Q: What does r2SCAN+rVV10 give for SrGaAsO in Cmcm, no. 63?
A: The magnetic moment is 0.00 μB/atom.